First-principles data

Crystal  Space group  Theory  Mean imaginary part of the interband dielectric function from 800 to 2500 nm
NiPtTa  Ama2  DFT (r2SCAN)  13
Al2CoHf  Cmcm  DFT (r2SCAN)  29
In3MgRh4  I4/mmm  DFT (r2SCAN)  22
Hf2Pd2Sn  P4/mbm  DFT (r2SCAN)  32
IrLa2MgSr  P4/mmm  DFT (r2SCAN)  29
Au3Ga2Pt  Cmc21  DFT (r2SCAN)  48
Mg3Ag4  I4/mmm  DFT (r2SCAN)  22
CaIn6Ni4  I-42m  DFT (r2SCAN)  28
CaGePd3  P4mm  DFT (r2SCAN)  35
Al2Hf4In5  P2/m  DFT (r2SCAN)  34
Cu2GeSe4  I-42m  DFT (r2SCAN)  13
Au3Mg2Pd4  C2/m  DFT (r2SCAN)  32
Au4Cu8Ga  Pmm2  DFT (r2SCAN)  54
Au4CaSn3Sr2  P-4m2  DFT (r2SCAN)  25
In3RuY2  P63/mmc  DFT (r2SCAN)  32
GeLuRu  Pnma  DFT (r2SCAN)  26
As2CuHo  P4/nmm  DFT (r2SCAN)  15
RhPtCu  P3m1  DFT (r2SCAN)  67
P3Pt2Sr3  Cmcm  DFT (r2SCAN)  10
CrCo2Ir  Cmcm  DFT (r2SCAN)  48
ZrNi2Ga5  I4/mmm  DFT (r2SCAN)  31
ZrTaOs  Imma  DFT (r2SCAN)  36
FeGa2Rh3  P-3m1  DFT (r2SCAN)  22
B2NiRu2  P4/mbm  DFT (r2SCAN)  57
CoFeMn6  P4/mmm  DFT (r2SCAN)  35
As3GaV12  Pmmm  DFT (r2SCAN)  47
CaCuAgSn2  I-4m2  DFT (r2SCAN)  14
In2LaPd8  C2/m  DFT (r2SCAN)  40
Ti3Mn2  P4/mmm  DFT (r2SCAN)  38
Ag2Cs3I7  I4/mmm  r2SCAN+rVV10  5.6
SrAgAu2In  I-4m2  DFT (r2SCAN)  37
La2Pd4AuZn3  P-4m2  DFT (r2SCAN)  43